Simulation summary

* C15 ScAl2 (Fd-3m): r2SCAN ν (Hill average) 0.178, polycrystalline longitudinal sound velocity 8.099 km/s, transverse wave speed cT in a polycrystalline solid 5.071 km/s, Debye temperature derived from elastic moduli 634.8 K
* tetragonal NbMnNi2 (I4/mmm): PET-OMat-S (machine-learned potential) C44 111.0 GPa, highest zone-center phonon frequency of the computed cell 240.4 cm^-1, ν (Hill average) 0.259, polycrystalline longitudinal sound velocity 5.040 km/s, transverse wave speed cT in a polycrystalline solid 2.876 km/s, Debye temperature derived from elastic moduli 406.2 K
* tetragonal SrAlBi2 (P4/mmm): r2SCAN cell volume per atom 29.6 Å³/atom
* CoSe, 2D sheet, bilayer, parallel stacking, Se over Se: HSEsol computed band gap Eg 0.00 eV
* tetragonal Zr8NiPtAlGa (P4), superlattice period 2 + 2: HSE06 formation energy per atom -0.49 eV per atom
* tetragonal Hf2CuPd (P4mm), superlattice period 1 + 1: PBEsol computed band gap Eg 0.00 eV
* tetragonal Fe2PtPdGe2 (P4mm): WC cell volume per atom 13.8 Å³/atom
* tetragonal NiPdB (P4/nbm), superlattice period 2 + 2: r2SCAN+rVV10 cell volume per atom 10.1 Å³/atom
* Ti2HfTaC2N2 (Cm), 1 + 1 superlattice: HSE06 computed band gap Eg 0.00 eV
* tetragonal Hf2AuIn (I4/mmm): PBEsol formation energy per atom -0.36 eV per atom
* LuOBr, 2D sheet, bilayer, parallel stacking, Br over Lu: rVV10 E_vac − E_VBM 7.15 eV
* monoclinic BaNiPdGa (P2/m), superlattice period 1 + 1: PBEsol formation energy per atom -0.46 eV per atom
* Ca2SnPbAsP (P4mm), 1 + 1 superlattice: HSE06 bulk modulus 45 GPa
* cubic FeCoPt6 (Fm-3m), superlattice period 1 + 1: PET-OMat-S (machine-learned potential) GH 81.44 GPa, polycrystalline Young's modulus (Hill) 213.0 GPa, ν (Hill average) 0.308, polycrystalline longitudinal sound velocity 4.028 km/s, transverse wave speed cT in a polycrystalline solid 2.122 km/s, Debye temperature derived from elastic moduli 288.0 K
* tetragonal Cs4Cd4P2BiSb (P4mm), superlattice period 1 + 1: r2SCAN (remark: doubtful: the k-mesh, or the interpolation on it, may be too coarse) a 4.788 Å, c 17.73 Å
* orthorhombic CaLaCu2Ge4 (Amm2): HISS cell volume per atom 19.6 Å³/atom